First-principles data

Q: What does r²SCAN give for Ti₂Fe₃Pt₄ (C2/m)?
A: The density of states within about 0.2 eV of the Fermi level is 0.604 states/eV per atom, the spin polarisation near the Fermi level is -23.62 %, the shear modulus (Hill average) is 80.19 GPa, the Young's modulus (Hill average) is 212.7 GPa, the largest spin moment on one atom is 3.162 μB and the Poisson's ratio (Hill average) is 0.326.

Task: estimate the LDA result for a Ca substitutional on Sr (site 2 of 2) in BaSr₂Cu (R3m) (site fraction 1/14).
Answer: density of states within about 0.4 eV of the Fermi level 1.067 states/eV per atom

Q: What does HSE06 give for a Mn substitutional on Nb (site 1 of 3) in Nb₅Mo (P4/mmm) (site fraction 1/20)?
A: The density of states within about 0.4 eV of the Fermi level is 0.928 states/eV per atom.

Q: What does MACE-MPA-0 (machine-learned potential) give for the rock salt silver chloride (001) surface (Fm-3m) (slab thickness = 16.3 Å)?
A: The surface energy is 0.14 J/m².

Task: estimate the HISS result for Pt5Zn2Al (Pbam).
Answer: density of states within about 0.4 eV of the Fermi level 0.261 states/eV per atom

Task: estimate the HSE06 result for the (100) surface of LaPtRhGe2 (P4/nmm) (6.4 Å film).
Answer: calculated band gap 0.00 eV

Task: estimate the PET-MAD-S 1.6 (machine-learned potential) result for CaTaN₂ (R-3m) (remark: without LO-TO splitting).
Answer: top optical phonon 653 cm⁻¹

Q: What does PBEsol give for a neutral K vacancy (site 2 of 3) in K3WO3F3 (R3) (30-atom cell)?
A: The net spin moment of the cell is 1 μB and the largest spin moment on one atom is 0.131 μB.

Q: What does r²SCAN give for the (001) surface of FeTeO3F (P21/c) (12.3 Å film) (remark: not the ground state)?
A: The electron affinity is 4.88 eV.

Q: What does r²SCAN give for YPb3 (Pm-3m)?
A: The density of states within about 0.4 eV of the Fermi level is 0.525 states/eV per atom, the shear modulus (Hill average) is 11.46 GPa, the Young's modulus (Hill average) is 32.14 GPa, the elastic constant C11 is 60.13 GPa, the elastic constant C12 is 52.08 GPa and the elastic constant C44 is 22.32 GPa.

Q: What does r²SCAN give for the La₃PSe₂ (001) surface (Immm) (slab thickness = 19.2 Å)?
A: The work function is 2.38 eV.

Q: What does HSE06@PBE give for LiNbCl6 (R-3)?
A: The calculated widest gap near the Fermi level is 3.688 eV and the calculated gap between filled and empty levels is 3.688 eV.